DFT results

Crystal, Case, Functional, Average distance between the defect N atom and 2 neighboring W atoms [Å]
2H-WSe2, "N(Se)–Nb(W) complex, 2H phase, experimental lattice parameters, 0 charge state, Cs symmetry", RPBE, 1.999